r2SCAN+rVV10 predicts that the (11-20) face of hexagonal Co2 Ge2 Ni1 (P-6m2) (film thickness 3.9 Å) (remark: not the ground state) has a net magnetization of 0.72 μ_B/atom.
rMS-RPBEl predicts that an ultrathin sheet of rhombohedral Hf1 S6 V1 Zr1 (R3) (1 monolayer) has a net magnetization of 0.11 μ_B/atom.
TM predicts that tetragonal As1 Cr6 N2 P1 (I-42m) (remark: doubtful: the cells may be in different spin or electronic states, so their differences needn't come from the stated change) has a net magnetization of 0.43 μ_B/atom.
HISS predicts that the (110) face of orthorhombic Co7 Rh3 (Amm2) (film thickness 3.9 Å) has a net magnetization of 1.80 μ_B/atom.
DFT-PBEsol predicts that the (101) surface of BaCoGe (P4/nmm) (14.8 Å film) has a net magnetization of 0.03 μ_B/atom.
HSEsol predicts that tetragonal Fe3 Mn2 Ni2 Pd3 (P4mm) (remark: not the ground state) has a net magnetization of 2.09 μ_B/atom.
PBEsol+SOC gives the (100) face of tetragonal Ir2 Sn1 U2 (P4/mbm) (film thickness 7.6 Å) (remark: doubtful) a net magnetization of 0.47 μ_B/atom.
r2SCAN+rVV10 predicts that the (010) face of orthorhombic Ni1 Pd2 (Immm) (film thickness 9.2 Å) has a net magnetization of 0.54 μ_B/atom.